Relaxed structures from a DFT study of the gas-phase protolysis SiH2I2 + (CH3)2NNH2 → SiH2INHN(CH3)2 + HI

They can include metastable forms and fragments. Learned potentials proposed many of the starting structures.

A free molecule (2 C, 9 H, 1 I, 2 N and 1 Si atoms, singlet), relaxed in ωB97X-D3(BJ):
15
pbc="F F F"
C 0.983 0.97 -0.831
H 1.144 1.681 -0.009
H 0.352 1.456 -1.607
H 1.957 0.722 -1.28
N 0.368 -0.242 -0.311
C 0.176 -1.252 -1.341
H -0.256 -2.155 -0.888
H -0.501 -0.902 -2.149
H 1.149 -1.507 -1.786
N -0.859 0.045 0.324
H -1.509 0.602 -0.224
Si -0.877 -0.02 2.027
H -2.275 0.208 2.458
H -0.328 -1.306 2.496
I 0.475 1.7 3.12
